DFT results

DFT-PBE predicts that tungsten trisulfide (P4/ncc, No. 130) (remark: doubtful: it includes the strain energy of another functional's geometry) has a formation enthalpy of -0.37 eV per atom.